| Compound | Case | Functional | Remark | Optical permittivity perpendicular to c | Optical permittivity along c |
|---|---|---|---|---|---|
| wurtzite AlN co-doped with Ca (8.33% of cation sites) and Zr (8.33% of cation sites) | (0001) film, ε_xx = ε_yy = +2%, single SQS cell (Al40Ca4Zr4N48) | r²SCAN+rVV10 | this method missed its lab check | 4.72 | 4.93 |
| wurtzite GaN with 8.33% B on the cation sublattice | (0001) film, ε_xx = ε_yy = +1%, single SQS cell (Ga44B4N48) | LDA | the same calculation in r2SCAN+rVV10 missed its lab check | 5.72 | 5.82 |
| Sc-doped wurtzite GaN (25% of cations replaced), dopants in full columns along [0001] | σ = 0, Ga36Sc12N48 supercell | r2SCAN | the same calculation in r2SCAN+rVV10 missed its lab check | 5.68 | 5.76 |
| wurtzite Al0.75Sc0.25N with 8.33% La on the cation sublattice | (0001) film, ε_xx = ε_yy = -1%, single SQS cell (Al32Sc12La4N48) | r2SCAN | the same calculation in r2SCAN+rVV10 missed its lab check | 5.25 | 5.39 |
| wurtzite Ga0.75Sc0.25N with 2.08% La on the cation sublattice | fully relaxed Ga35Sc12LaN48 supercell, one special quasi-random structure | PBEsol | the same calculation in r2SCAN+rVV10 missed its lab check | 6.28 | 6.45 |
| Si-substituted wurtzite AlN (cation-site fraction 18.8%) with compensating cation vacancies (cation-site fraction 6.25%) | fully relaxed Al36Si9N48 supercell, one special quasi-random structure | r²SCAN+rVV10 | this method missed its lab check | 4.19 | 4.36 |
| wurtzite GaN with 2.08% B on the cation sublattice | fully relaxed Ga47BN48 supercell, one special quasi-random structure | r²SCAN+rVV10 | this method missed its lab check | 5.38 | 5.54 |
| wurtzite-type ZnO with magnesium on 50% of the cation sites, filling adjoining basal planes sequentially | σ = 0, Zn24Mg24O48 supercell | PBEsol | the same calculation in r2SCAN+rVV10 missed its lab check | 3.89 | 3.78 |
| wurtzite Al0.75Sc0.25N with 33.3% Ga on the cation sublattice | fully relaxed Al20Ga16Sc12N48 supercell, one special quasi-random structure | HSE06 | the same calculation in r2SCAN+rVV10 missed its lab check | 4.90 | 5.07 |
| wurtzite AlN co-doped with Mg (8.33% of cation sites) and Hf (8.33% of cation sites) | (0001) film, ε_xx = ε_yy = +1%, single SQS cell (Al40Mg4Hf4N48) | r²SCAN+rVV10 | this method missed its lab check | 4.51 | 4.75 |
| wurtzite AlN with Lu on 8.33% of the cation sites | stress-free, one quasi-random Al44Lu4N48 cell | r²SCAN+rVV10 | this method missed its lab check | 4.42 | 4.61 |
| wurtzite ZnO with Y on 8.33% of the cation sites and compensating vacancies on 4.17% of the cation sites | stress-free, one quasi-random Zn42Y4O48 cell | PBEsol | the same calculation in r2SCAN+rVV10 missed its lab check | 4.86 | 4.93 |